We ran r²SCAN+rVV10//rev-vdW-DF2 on the CH₃C(CH₂)C(CH₃)CH₂O + O → CH₃C(CH₂)C(CH₃)CHO + OH reaction with all species adsorbed on Ru(10-15) (remark: not checked against measurements) and found that its ΔE of reaction with adsorbates at infinite separation is -0.44 eV.
When the reaction CHCHCHO* → CHCHCO* + H* on Cu(111) is calculated with r²SCAN+rVV10//rev-vdW-DF2 (remark: not checked against measurements), the ΔE of reaction with adsorbates at infinite separation is 0.43 eV.